Cd2ZnTe3 in #1, Zn-site Cu (site 2 of 2), 1-in-4 replacement by LDA (remark: doubtful: it includes the strain energy of another functional's geometry) -> ΔE_sub 1.10 eV
Ba3Sr(11-20) surface in #187, slab thickness = 8.6 Å by GGA-PBEsol -> work function φ 2.43 eV